Computed values

HSE06 on r2SCAN geometries run on amorphous 1:3:2 indium-gallium-zinc oxide, O atom (neighbours Ga at 1.80 Å (which has 4 O), Zn at 1.94 Å (5 O), Zn at 1.95 Å (4 O); 2.33 Å from the defect) at interstitial H (charge 0; as H on metal; nearest metals Zn at 1.9 Å, Zn at 2.5 Å, Ga at 2.5 Å, Zn at 2.7 Å and Ga at 3.0 Å) (remark: a learned potential made the glass; the structure isn't a minimum in HSE06; this form is never the stable one in HSE06) finished: s-orbital spin population in the atom's PAW sphere = 0.003 electrons, l = 1 projected spin population in the atom's PAW augmentation sphere = 0.091 electrons
r2SCAN+rVV10 with HSE06 band edges run on ZnTe, substitutional Fe on the Zn site (remark: this method missed its lab check on levels) finished: ZPL energy for hole capture by the -1 charge state = 1.52 eV, reorganization energy for hole capture by the q = -1 defect = 0.13 eV, emission linewidth at 300 K for hole capture by the -1 charge state = 0.19 eV